DFT results

aqueous-phase reaction of OH⁻ with SiH$_{2}$(OH)-SiH(SiH$_{3}$)$_{2}$ (Si cluster model) that breaks the Si-Si bond, direct reaction in 1 M etchant without forming an adduct, 3 extra explicit solvent waters by ωB97M-V/SMD//B3LYP-D4 (remark: this method missed its lab check) → reactant-complex free energy at 25 °C, referenced to the free reactants -16.2 kJ mol⁻¹, free-energy barrier from the infinitely separated reactants to the first TS at 25 °C (Si–O bond formation, Si–Si bond rupture and H transfer) 54.8 kJ mol⁻¹, ΔG of the intermediate vs. separated reactants (bond broken, new group bound to the center, 25 °C) -35.6 kJ mol⁻¹, ΔG‡(TS2, H transfer) measured from the separated reactants at 25 °C -20.8 kJ mol⁻¹, G(product complex) − G(separated reactants) at 25 °C -99.2 kJ mol⁻¹
the aqueous oxidation of the Si-Si bond of Si(AsH2)(SiH3)(OH)-SiH3 (a cluster model of silicon with arsenic) by peracetic acid, 3 further explicit waters, etchant at 1 mol/L, multistep oxidation by PBE0-D3(BJ)/SMD//B3LYP-D4 (remark: this method missed its lab check) → reactant-complex free energy at 25 °C, referenced to the free reactants 12.0 kJ mol⁻¹, Gibbs free energy difference ΔG at 25 °C of transition state 1 (Si-O formation accompanied by H transfer) with respect to the sum of the isolated reactants 73.8 kJ mol⁻¹, ΔG(separated reactants → intermediate adduct) at 25 °C 67.6 kJ mol⁻¹, ΔG‡ of TS2 measured from the separated reactants at 25 °C (Si–O formation with Si–Si and O–O scission) 76.5 kJ mol⁻¹, G(product complex) − G(separated reactants) at 25 °C -483.7 kJ mol⁻¹
aqueous-phase reaction in which H$_{2}$O$_{2}$ oxidizes the Si-H bond of a SiH(GeH$_{3}$)F-H cluster used to model SiGe, with 3 extra water molecules treated explicitly, 1 mol L⁻¹ etchant, oxidation via a multistep mechanism by ωB97M-V/C-PCM//B3LYP-D4 (remark: this method missed its lab check) → reactant-complex free energy at 25 °C, referenced to the free reactants 24.7 kJ mol⁻¹, ΔG(separated reactants → intermediate adduct) at 25 °C 51.3 kJ mol⁻¹, G(TS2) − G(separated reactants) at 25 °C (TS2: H–O formation, Si–H and O–O cleavage) 105.7 kJ mol⁻¹, G(product complex) − G(separated reactants) at 25 °C -423.6 kJ mol⁻¹
rupture of the Si–O bond in the Si(OH)$_{2}$-O moiety of the Si(OH)$_{2}$O(SiH$_{2}$O) ring (a cluster mimicking strained SiO$_{2}$) by HF in aqueous medium, 1 M etchant, 3 more waters treated explicitly, associative channel by PBE0-D3(BJ)/SMD//B3LYP-D4 (remark: this method missed its lab check) → reactant-complex free energy at 25 °C, referenced to the free reactants 12.4 kJ mol⁻¹, Gibbs energy of activation Δ‡G for TS1 measured from the isolated reactants (formation of the Si-F bond, 25 °C) 31.1 kJ mol⁻¹, ΔG(separated reactants → intermediate adduct) at 25 °C -19.1 kJ mol⁻¹, G(product complex) − G(separated reactants) at 25 °C -101.6 kJ mol⁻¹
aqueous-phase oxidation of SiH$_{2}$(GeH$_{3}$)-GeH$_{3}$ (a model cluster for SiGe) with H$_{2}$SO$_{5}$ at the Si-Ge bond, 3 more explicit waters, c(etchant) = 1 mol/L, etchant preassembled, oxidation in one step by LC-ωPBE-D3(BJ)/SMD//B3LYP-D4 (remark: this method missed its lab check) → reactant-complex free energy at 25 °C, referenced to the free reactants 30.5 kJ mol⁻¹, Gibbs energy of the transition state relative to the separated reactants (Si-O forms, Ge-O forms, Si-Ge breaks, O-O breaks and 2 H transfers, 25 °C) 154.2 kJ/mol, G(product complex) − G(separated reactants) at 25 °C -420.2 kJ mol⁻¹
Si–N bond cleavage in Si(NHSiH$_{3}$)(NH$_{2}$)$_{2}$-NH$_{2}$ (silicon nitride cluster model) via acid hydrolysis with aqueous H$_{3}$O⁺, 1 M etchant, 3 more waters treated explicitly, associative channel by r²SCAN-D4/SMD//B3LYP-D4 (remark: this method missed its lab check) → reactant-complex free energy at 25 °C, referenced to the free reactants -23.1 kJ mol⁻¹, Gibbs energy of activation Δ‡G for TS1 measured from the isolated reactants (formation of the Si-O bond, 25 °C) -4.7 kJ mol⁻¹, free energy of intermediate 1 (adduct) at 25 °C with respect to the separated reactants -15.9 kJ mol⁻¹, free energy of intermediate 2 (an adduct) with respect to the isolated reactants at 25 °C -12.7 kJ mol⁻¹, G$_{rel}$ of the 3rd intermediate (adduct, T = 25 °C, zero at isolated reactants) -80.3 kJ mol⁻¹, free energy of the Si–N bond-breaking transition state TS4 relative to the isolated reactants at 25 °C -51.4 kJ mol⁻¹
wet-etch step in which aqueous HF and H$_{3}$O⁺ together break the Si-O bond of the SiGe oxide model SiF$_{3}$-OGe(OH)$_{3}$, explicit solvation by 3 extra waters, 1 molar etchant in preassociated form, associative channel by PBE0-D3(BJ)/SMD//B3LYP-D4 (remark: this method missed its lab check) → reactant-complex free energy at 25 °C, referenced to the free reactants 18.6 kJ mol⁻¹, Gibbs free energy difference ΔG at 25 °C of transition state 1 (Si-F formation accompanied by H transfer) with respect to the sum of the isolated reactants 38.7 kJ mol⁻¹, free energy of intermediate 1 (adduct) at 25 °C with respect to the separated reactants 14.8 kJ mol⁻¹, Gibbs free energy of TS2 (Si–O bond formation) relative to the separated reactants at 25 °C 39.4 kJ mol⁻¹, free energy of intermediate 2 (an adduct) with respect to the isolated reactants at 25 °C 39.8 kJ mol⁻¹, G$_{rel}$ of the 3rd intermediate (adduct, T = 25 °C, zero at isolated reactants) 27.0 kJ mol⁻¹
MoO$_{2}$(OH)–OMoO$_{2}$OH + H$_{3}$O⁺(aq) (Mo–O acid hydrolysis, MoO$_{3}$ cluster model), hydrolysis reaction, 3 additional explicit waters, etchant concentration 1 mol/L by r²SCAN-D4/SMD//B3LYP-D4 (remark: this method missed its lab check; probably too high, as the hydronium must stay beside the bond; includes the metal's uptake of water; the metal may hold too few waters; forms with a further bridge, which can be much lower, were left out) → reactant-complex free energy at 25 °C, referenced to the free reactants 15.6 kJ mol⁻¹, G(product complex) − G(separated reactants) at 25 °C 41.8 kJ mol⁻¹
Si-Si oxidation step for Si in NH$_{3}$/H$_{2}$O$_{2}$/H2O solution (cluster model: Si(SiH$_{3}$)F$_{2}$-SiH$_{3}$), stepwise oxidation by 1 molar preassociated etchant with 3 added explicit waters by LC-ωPBE-D3(BJ)/SMD//B3LYP-D4 (remark: this method missed its lab check) → reactant-complex free energy at 25 °C, referenced to the free reactants 22.8 kJ mol⁻¹, Gibbs free energy difference ΔG at 25 °C of transition state 1 (Si-O formation accompanied by H transfer) with respect to the sum of the isolated reactants 22.9 kJ mol⁻¹, ΔG(separated reactants → intermediate adduct) at 25 °C -8.1 kJ mol⁻¹, ΔG‡ of TS2 measured from the separated reactants at 25 °C (Si–O formation with Si–Si and O–O scission) 41.9 kJ mol⁻¹, G(product complex) − G(separated reactants) at 25 °C -552.1 kJ mol⁻¹
the aqueous cleavage of the Si-Si bond of SiH2(OH)-SiH2BH3⁻ (a cluster model of boron-doped silicon) by OH⁻, 3 further explicit waters, etchant at 1 mol/L, associative path by r²SCAN-D4/SMD//B3LYP-D4 (remark: this method missed its lab check; continuum solvation is poor at so high a charge) → reactant-complex free energy at 25 °C, referenced to the free reactants -1.9 kJ mol⁻¹, Gibbs free energy difference ΔG at 25 °C of transition state 1 (Si-O formation accompanied by H transfer) with respect to the sum of the isolated reactants 45.5 kJ mol⁻¹, free energy of intermediate 1 (adduct) at 25 °C with respect to the separated reactants 38.8 kJ mol⁻¹, ΔG(separated reactants → TS2) for Si–Si bond cleavage at 25 °C 92.0 kJ mol⁻¹, Gibbs free energy of the second intermediate (bond cleaved, new group on the central atom) relative to the separated reactants at 25 °C 59.6 kJ mol⁻¹, ΔG(separated reactants → H-transfer TS3) at 25 °C 54.8 kJ mol⁻¹
Sn-O scission by HBr(aq) in Sn(CH$_{3}$)(OH)$_{2}$-OSn(OH)$_{2}$CH$_{3}$ (Sn-oxo resist cluster model), 1 M pre-complexed etchant, +3 explicit H2O, new metal-ligand bond forms first by r²SCAN-D4/SMD//B3LYP-D4 (remark: this method missed its lab check; includes the metal's uptake of water; the metal may hold too few waters; forms with a further bridge, which can be much lower, were left out) → reactant-complex free energy at 25 °C, referenced to the free reactants -39.4 kJ mol⁻¹, Gibbs energy of activation Δ‡G for TS1 measured from the isolated reactants (formation of the Sn-Br bond, 25 °C) -21.2 kJ mol⁻¹, ΔG of the intermediate vs. separated reactants (bond intact, new ligand other than H2O on the metal, 25 °C) -65.0 kJ mol⁻¹, G(product complex) − G(separated reactants) at 25 °C -41.9 kJ mol⁻¹
aqueous cleavage of the Ti-N bond of Ti(NH2)3-NHTi(NH2)3 (a cluster model of a nitrogen-rich nitride of Ti) by H2O2 (keeping its O-O bond), 3 additional explicit waters, etchant concentration 1 mol/L, via initial coordination of the entering group to the metal by ωB97M-V/SMD//B3LYP-D4 (remark: this method missed its lab check; includes the metal's uptake of water; the metal may hold too few waters; forms with a further bridge, which can be much lower, were left out) → reactant-complex free energy at 25 °C, referenced to the free reactants -348.9 kJ mol⁻¹, relative free energy ΔG of IM1 at 25 °C (bond still intact, new ligand other than water at the metal centre, separated reactants taken as zero) -375.2 kJ mol⁻¹, ΔG‡(TS2, H transfer) measured from the separated reactants at 25 °C -368.8 kJ mol⁻¹, G(INT2) − G(separated reactants) at 25 °C (bond intact, new non-aqua ligand on the metal) -402.0 kJ mol⁻¹, G$_{rel}$ of the 3rd TS (Ti-N bond-breaking step, T = 25 °C, zero at isolated reactants) -365.7 kJ mol⁻¹, G(product complex) − G(separated reactants) at 25 °C -459.6 kJ mol⁻¹
GeH$_{2}$(SiH$_{3}$)-H + H2O (aqueous Ge-H cleavage, SiGe cluster model), pure water, 3 explicit water molecules added, direct reaction, no adduct formed by r²SCAN-D4/SMD//B3LYP-D4 (remark: this method missed its lab check) → reactant-complex free energy at 25 °C, referenced to the free reactants 21.9 kJ mol⁻¹, Gibbs free energy of activation for Ge–O bond formation, Ge–H bond cleavage and 4 H transfers at 25 °C relative to the separated reactants 168.0 kJ mol⁻¹, G(product complex) − G(separated reactants) at 25 °C 20.1 kJ mol⁻¹
HBr attack on a WO$_{2}$(OH)-OWO$_{2}$OH cluster representing WO$_{3}$ with W–O bond rupture in aqueous medium, 1 M pre-complexed etchant, +3 explicit H2O, new metal-ligand bond forms first by r²SCAN-D4/SMD//B3LYP-D4 (remark: this method missed its lab check; includes the metal's uptake of water; the metal may hold too few waters; forms with a further bridge, which can be much lower, were left out) → reactant-complex free energy at 25 °C, referenced to the free reactants -21.0 kJ mol⁻¹, Gibbs energy of activation Δ‡G for TS1 measured from the isolated reactants (formation of the W-Br bond, 25 °C) 33.4 kJ mol⁻¹, ΔG of the intermediate vs. separated reactants (bond intact, new ligand other than H2O on the metal, 25 °C) -8.3 kJ mol⁻¹, G(TS2) − G(separated reactants) for the W–O bond-breaking step at 25 °C 16.3 kJ mol⁻¹, G(product complex) − G(separated reactants) at 25 °C 1.8 kJ mol⁻¹
aqueous-phase F⁻ attack that cleaves the Si–N bond of the SiN_x model cluster Si(NHSiH$_{3}$)F$_{2}$-NHSiH$_{3}$, 1 M etchant, 3 more waters treated explicitly, associative channel by DLPNO-CCSD(T)/CBS//B3LYP-D4 plus ωB97M-V/SMD solvation (remark: this method missed its lab check) → reactant-complex free energy at 25 °C, referenced to the free reactants 26.7 kJ mol⁻¹, Gibbs free energy difference ΔG at 25 °C of transition state 1 (Si-O formation accompanied by H transfer) with respect to the sum of the isolated reactants 57.8 kJ mol⁻¹, free energy of intermediate 1 (adduct) at 25 °C with respect to the separated reactants 26.6 kJ mol⁻¹, ΔG(separated reactants → TS2) at 25 °C with 2 H transfers in TS2 61.1 kJ mol⁻¹, free energy of intermediate 2 (an adduct) with respect to the isolated reactants at 25 °C 16.1 kJ mol⁻¹, ΔG(TS3, Si–F formation) vs. separated reactants at 25 °C 59.2 kJ mol⁻¹
aqueous-phase OH⁻ attack cleaving the Hf–N linkage of the Hf(OH)$_{3}$-NH$_{2}$ cluster representing an oxidized hafnium nitride surface, hydrolysis reaction, 3 additional explicit waters, etchant concentration 1 mol/L by DLPNO-CCSD(T)/CBS//B3LYP-D4 plus ωB97M-V/SMD solvation (remark: this method missed its lab check; includes the metal's uptake of water; the metal may hold too few waters) → reactant-complex free energy at 25 °C, referenced to the free reactants -142.6 kJ mol⁻¹, activation free energy ΔG‡ for breaking the Hf-N bond at 25 °C (referenced to infinitely separated reactants) -92.5 kJ mol⁻¹, G(product complex) − G(separated reactants) at 25 °C -125.8 kJ mol⁻¹
aqueous oxidation of the Si-C bond of Si(OSiH3)3-CH3 (a cluster model of a low-k organosilicate) by peracetic acid, with 3 extra water molecules treated explicitly, 1 mol L⁻¹ etchant, oxidation via a multistep mechanism by ωB97M-V/SMD//B3LYP-D4 (remark: this method missed its lab check) → reactant-complex free energy at 25 °C, referenced to the free reactants 25.4 kJ mol⁻¹, ΔG(separated reactants → intermediate adduct) at 25 °C 93.9 kJ mol⁻¹, G(product complex) − G(separated reactants) at 25 °C -311.1 kJ mol⁻¹
aqueous cleavage of the Si-H bond of Si(OSiH3)3-H (a cluster model of silicon's native oxide) by F⁻, 1 M etchant, 3 more waters treated explicitly, associative channel by ωB97M-V/C-PCM//B3LYP-D4 (remark: this method missed its lab check) → reactant-complex free energy at 25 °C, referenced to the free reactants 50.3 kJ mol⁻¹, ΔG(separated reactants → intermediate adduct) at 25 °C 22.7 kJ mol⁻¹, Gibbs energy of the second transition state relative to the separated reactants (Si-O forms, Si-H breaks and 2 H transfers, 25 °C) 77.6 kJ/mol, G(product complex) − G(separated reactants) at 25 °C -67.6 kJ mol⁻¹
aqueous cleavage of the Si-O bond of Si(C3H7)(OH)2-OSiH3 (a cluster model of a low-k film or a silane's monolayer) by water, neat H₂O, associative path, 3 added explicit H₂O by ωB97M-V/SMD//B3LYP-D4 (remark: this method missed its lab check) → reactant-complex free energy at 25 °C, referenced to the free reactants 13.6 kJ mol⁻¹, ΔG(separated reactants → intermediate adduct) at 25 °C 109.6 kJ mol⁻¹, Gibbs energy change from the separated reactants to transition state 2 (Si–O bond scission accompanied by 2 hydrogen transfers) at 25 °C 114.6 kJ mol⁻¹, G(product complex) − G(separated reactants) at 25 °C 25.6 kJ mol⁻¹
cleavage of the Ge–Si bond by aqueous HF$_{2}$⁻ in the Ge(GeH$_{3}$)(SiH$_{3}$)(OH)-SiH$_{3}$ cluster model of SiGe, direct reaction in 1 M etchant without forming an adduct, 3 extra explicit solvent waters by r²SCAN-D4/SMD//B3LYP-D4 (remark: this method missed its lab check) → reactant-complex free energy at 25 °C, referenced to the free reactants 14.8 kJ mol⁻¹, ΔG of the intermediate vs. separated reactants (bond broken, new group bound to the center, 25 °C) 131.8 kJ mol⁻¹, ΔG(separated reactants → TS2) at 25 °C with 3 H transfers in TS2 125.7 kJ mol⁻¹, G(product complex) − G(separated reactants) at 25 °C -2.6 kJ mol⁻¹
the aqueous cleavage of the Si-C bond of Si(OH)3-CH3 (a cluster model of a low-k organosilicate) by HF2⁻, 3 further explicit waters, etchant at 1 mol/L, associative path by LC-ωPBE-D3(BJ)/SMD//B3LYP-D4 (remark: this method missed its lab check) → reactant-complex free energy at 25 °C, referenced to the free reactants 15.9 kJ mol⁻¹, Gibbs energy of activation Δ‡G for TS1 measured from the isolated reactants (formation of the Si-F bond, 25 °C) 76.2 kJ mol⁻¹, ΔG(separated reactants → intermediate adduct) at 25 °C 48.8 kJ mol⁻¹, G$_{rel}$(TS2) at 25 °C (Si–C bond rupture and H transfer, separated reactants = 0) 158.5 kJ mol⁻¹, G(product complex) − G(separated reactants) at 25 °C -84.5 kJ mol⁻¹
reaction of aqueous HF with Si(GeH$_{3}$)F$_{2}$-H (a cluster model of SiGe) that breaks the Si-H bond, 1 M etchant, 3 more waters treated explicitly, associative channel by LC-ωPBE-D3(BJ)/SMD//B3LYP-D4 (remark: this method missed its lab check) → reactant-complex free energy at 25 °C, referenced to the free reactants 29.7 kJ mol⁻¹, ΔG(separated reactants → intermediate adduct) at 25 °C 15.6 kJ mol⁻¹, ΔG‡ of TS2 (Si–H scission with H transfer, 25 °C) measured from the separated reactants 60.6 kJ mol⁻¹, G(product complex) − G(separated reactants) at 25 °C -68.1 kJ mol⁻¹
aqueous cleavage of the Si-N bond of Si(NHSiH3)2F-NHSiH3 (a cluster model of silicon nitride) by HO2⁻ (keeping its O-O bond), 1 M etchant, 3 more waters treated explicitly, associative channel by LC-ωPBE-D3(BJ)/SMD//B3LYP-D4 (remark: this method missed its lab check) → reactant-complex free energy at 25 °C, referenced to the free reactants 22.3 kJ mol⁻¹, Gibbs energy of activation Δ‡G for TS1 measured from the isolated reactants (formation of the Si-O bond, 25 °C) 37.1 kJ mol⁻¹, free energy of intermediate 1 (adduct) at 25 °C with respect to the separated reactants -9.0 kJ mol⁻¹, free energy of intermediate 2 (an adduct) with respect to the isolated reactants at 25 °C 25.3 kJ mol⁻¹, G$_{rel}$ of the 3rd TS (Si-N bond-breaking step, T = 25 °C, zero at isolated reactants) 31.4 kJ mol⁻¹, G(product complex) − G(separated reactants) at 25 °C -28.1 kJ mol⁻¹
H$_{3}$PO$_{4}$ attack on a Si(CH$_{2}$SiH$_{3}$)(OH)$_{2}$-NHSiH$_{3}$ cluster representing SiCN with Si–N bond rupture in aqueous medium, 1 M etchant, 3 more waters treated explicitly, associative channel by ωB97M-V/C-PCM//B3LYP-D4 (remark: this method missed its lab check) → reactant-complex free energy at 25 °C, referenced to the free reactants 22.0 kJ mol⁻¹, Gibbs energy of activation Δ‡G for TS1 measured from the isolated reactants (formation of the Si-O bond, 25 °C) 42.9 kJ mol⁻¹, ΔG(separated reactants → intermediate adduct) at 25 °C 13.5 kJ mol⁻¹, G(TS2) − G(separated reactants) for the Si–N bond-breaking step at 25 °C 14.0 kJ mol⁻¹, G(product complex) − G(separated reactants) at 25 °C -37.8 kJ mol⁻¹
cleavage of the Ga–N bond by aqueous OH⁻ in the Ga(OH)$_{2}$(H$_{2}$O)-NH$_{2}$ cluster model of GaN, hydrolysis reaction, 3 additional explicit waters, etchant concentration 1 mol/L by ωB97M-V/SMD//B3LYP-D4 (remark: this method missed its lab check; includes the metal's uptake of water; the metal may hold too few waters) → reactant-complex free energy at 25 °C, referenced to the free reactants -5.3 kJ mol⁻¹, activation free energy ΔG‡ for breaking the Ga-N bond at 25 °C (referenced to infinitely separated reactants) -1.2 kJ mol⁻¹, G(product complex) − G(separated reactants) at 25 °C -9.7 kJ mol⁻¹
cleavage of the Si–Ge bond by aqueous OH⁻ in the SiH$_{2}$(GeH$_{3}$)-GeH$_{3}$ cluster model of SiGe, 1 M etchant, 3 more waters treated explicitly, associative channel by DLPNO-CCSD(T)/CBS//B3LYP-D4 plus ωB97M-V/SMD solvation (remark: this method missed its lab check) → reactant-complex free energy at 25 °C, referenced to the free reactants 31.2 kJ mol⁻¹, Gibbs energy of activation Δ‡G for TS1 measured from the isolated reactants (formation of the Si-O bond, 25 °C) 58.9 kJ mol⁻¹, free energy of intermediate 1 (adduct) at 25 °C with respect to the separated reactants 25.6 kJ mol⁻¹, Gibbs free energy of the second intermediate (bond cleaved, new group on the central atom) relative to the separated reactants at 25 °C 17.3 kJ mol⁻¹, ΔG(separated reactants → H-transfer TS3) at 25 °C 26.0 kJ mol⁻¹, G(product complex) − G(separated reactants) at 25 °C -58.7 kJ mol⁻¹
cleavage of the Ge–Si bond by aqueous OH⁻ in the Ge(SiH$_{3}$)$_{2}$(OH)-SiH$_{3}$ cluster model of SiGe, direct reaction in 1 M etchant without forming an adduct, 3 extra explicit solvent waters by r²SCAN-D4/SMD//B3LYP-D4 (remark: this method missed its lab check) → reactant-complex free energy at 25 °C, referenced to the free reactants 0.8 kJ mol⁻¹, ΔG of the intermediate vs. separated reactants (bond broken, new group bound to the center, 25 °C) 78.8 kJ mol⁻¹, ΔG‡(TS2, H transfer) measured from the separated reactants at 25 °C 74.0 kJ mol⁻¹, G(product complex) − G(separated reactants) at 25 °C 5.5 kJ mol⁻¹
cleavage of the Si–O bond by aqueous OH⁻ in the Si(OSiH$_{3}$)$_{3}$-OSiH$_{3}$ cluster model of SiO$_{2}$, 1 M etchant, 3 more waters treated explicitly, associative channel by PBE0-D3(BJ)/SMD//B3LYP-D4 (remark: this method missed its lab check) → reactant-complex free energy at 25 °C, referenced to the free reactants 43.6 kJ mol⁻¹, Gibbs energy of activation Δ‡G for TS1 measured from the isolated reactants (formation of the Si-O bond, 25 °C) 63.3 kJ mol⁻¹, ΔG(separated reactants → intermediate adduct) at 25 °C 13.2 kJ mol⁻¹, G(TS2) − G(separated reactants) for the Si–O bond-breaking step at 25 °C 36.2 kJ mol⁻¹, G(product complex) − G(separated reactants) at 25 °C -9.8 kJ mol⁻¹
P–O bond cleavage in PH(O)(OCH$_{2}$CH$_{3}$)-OCH$_{2}$CH$_{3}$ via acid hydrolysis with H$_{3}$O⁺ in water, 1 M etchant, 3 more waters treated explicitly, associative channel by r²SCAN-D4/SMD//B3LYP-D4 (remark: this method missed its lab check; probably too high, as the hydronium must stay beside the bond) → reactant-complex free energy at 25 °C, referenced to the free reactants 14.3 kJ mol⁻¹, Gibbs energy of activation Δ‡G for TS1 measured from the isolated reactants (formation of the P-O bond, 25 °C) 121.2 kJ mol⁻¹, free energy of intermediate 1 (adduct) at 25 °C with respect to the separated reactants 95.9 kJ mol⁻¹, ΔG‡(TS2, H transfer) measured from the separated reactants at 25 °C 94.8 kJ mol⁻¹, free energy of intermediate 2 (an adduct) with respect to the isolated reactants at 25 °C 96.6 kJ mol⁻¹
cleavage of the Sc–N bond by aqueous HF$_{2}$⁻ in the Sc(OH)$_{2}$(H$_{2}$O)-NHSc(OH)$_{2}$(H$_{2}$O) cluster model of ScN, 3 additional explicit waters, etchant concentration 1 mol/L, via initial coordination of the entering group to the metal by r²SCAN-D4/SMD//B3LYP-D4 (remark: this method missed its lab check; includes the metal's uptake of water; the metal may hold too few waters; forms with a further bridge, which can be much lower, were left out) → reactant-complex free energy at 25 °C, referenced to the free reactants -78.1 kJ mol⁻¹, Gibbs energy of activation Δ‡G for TS1 measured from the isolated reactants (formation of the Sc-F bond, 25 °C) -58.5 kJ mol⁻¹, relative free energy ΔG of IM1 at 25 °C (bond still intact, new ligand other than water at the metal centre, separated reactants taken as zero) -109.7 kJ mol⁻¹, Gibbs free energy of TS2 (Sc–F bond formation) relative to the separated reactants at 25 °C -67.6 kJ mol⁻¹, G(INT2) − G(separated reactants) at 25 °C (bond intact, new non-aqua ligand on the metal) -128.6 kJ mol⁻¹, free energy of the third transition state (Sc-N bond breaking with hydrogen transfer) with respect to the isolated reactants at 25 °C -85.8 kJ mol⁻¹
aqueous-phase reaction of HF$_{2}$⁻ with Si(OH)$_{3}$-SiH$_{3}$ (Si cluster model) that breaks the Si-Si bond, 1 M etchant, 2 more waters treated explicitly, associative channel by PBE0-D3(BJ)/SMD//B3LYP-D4 (remark: this method missed its lab check) → reactant-complex free energy at 25 °C, referenced to the free reactants 2.6 kJ mol⁻¹, Gibbs energy of activation Δ‡G for TS1 measured from the isolated reactants (formation of the Si-F bond, 25 °C) 52.3 kJ mol⁻¹, ΔG(separated reactants → intermediate adduct) at 25 °C 29.1 kJ mol⁻¹, TS2 free energy referenced to the infinitely separated reactants (Si–Si bond rupture and H transfer, 25 °C) 54.3 kJ mol⁻¹, G(product complex) − G(separated reactants) at 25 °C -94.0 kJ mol⁻¹
Si-O bond-breaking step in wet etching of low-k SiCOH (modeled by the Si(CH$_{3}$)$_{3}$-OSiH$_{3}$ cluster) by aqueous HF$_{2}$⁻, 1 M etchant, 3 more waters treated explicitly, associative channel by DLPNO-CCSD(T)/CBS//B3LYP-D4 plus ωB97M-V/SMD solvation (remark: this method missed its lab check) → reactant-complex free energy at 25 °C, referenced to the free reactants 31.8 kJ mol⁻¹, Gibbs energy of activation Δ‡G for TS1 measured from the isolated reactants (formation of the Si-F bond, 25 °C) 87.7 kJ mol⁻¹, ΔG(separated reactants → intermediate adduct) at 25 °C 79.9 kJ mol⁻¹, G(product complex) − G(separated reactants) at 25 °C 29.0 kJ mol⁻¹